Simulation summary

[DFT-PBEsol] Cu2CrInO4 (C2/m) (remark: not the ground state): average In-site bond length (6 nearest neighbors) = 2.144 Å
[DFT (r2SCAN)] Rb2InScS4 (P2/m, monoclinic): average In-site bond length (6 nearest neighbors) = 2.669 Å